Simulation summary

Q: What does harmonic transition-state theory on rev-vdW-DF2 give for the reaction CH3OH* → CH3O* + H* on Ru(0001) precovered with 0.6 cymene per nm² (1.59 nm² cell, cymene: p-cymene) (remark: this method missed its lab check on clean surfaces' barriers)?
A: The log10 of the forward rate constant in s⁻¹ (200 °C) is 8.0, the log10 of the forward rate constant in s⁻¹ (300 °C) is 8.9, the log10 of the forward rate constant in s⁻¹ (400 °C) is 9.5 and the log10 of the backward rate constant in s⁻¹ (300 °C, per site at unit coverages) is 2.8.